Simulation summary

We ran r²SCAN+rVV10 on NaTl$_{2}$F$_{3}$ (I4/mmm) and found that its magnetic moment is 0.00 μB per atom.